Crystal	Space group	Method	Result
Y5AuGa4 intermetallic	P4/mmm, tetragonal	DFT (r2SCAN)	states at the Fermi level per eV per atom of its element (Y 4d) 0.54; states at the Fermi level per eV per atom of its element (Au 5d) 0.14; states at the Fermi level per eV per atom of its element (Ga 4s) 0.046; states at the Fermi level per eV per atom of its element (Ga 4p) 0.24
ScTiAs (scandium titanium arsenide)	I4/mmm, tetragonal	DFT (r2SCAN)	states at the Fermi level per eV per atom of its element (Sc 3d) 0.87; states at the Fermi level per eV per atom of its element (Ti 3d) 0.61; states at the Fermi level per eV per atom of its element (As 4s) 0.004; states at the Fermi level per eV per atom of its element (As 4p) 0.042
HfMn2Al5 intermetallic	I4/mmm, tetragonal	DFT (r2SCAN)	states at the Fermi level per eV per atom of its element (Hf 5d) 0.43; states at the Fermi level per eV per atom of its element (Mn 3d) 0.67; states at the Fermi level per eV per atom of its element (Al 3p) 0.12
KB6 (potassium boride)	Pm-3m, cubic	DFT (r2SCAN)	states at the Fermi level per eV per atom of its element (B 2p) 0.19